NbTaN2 [No. 44] was studied in PET-OMAD-S (machine-learned potential), where its V/N equals 11 Å3/atom.

Within SevenNet-l3i5 (machine-learned potential), TiYLa2O6 [No. 156] (remark: without LO-TO splitting) is found to have a maximum zone-center phonon frequency (no LO-TO splitting) of 513 1/cm.

Within GGA-PBE, Al4P3Bi [Amm2] is found to have a V/N of 23 Å3/atom.

hexagonal diamond Si [No. 194] (biaxially strained by -0.75% in the (0001) plane) was studied in modified Tersoff (force field), where its strain energy Es equals 1.615 meV atom⁻¹ and its average in-plane stress (tensile positive) equals -1.744 GPa.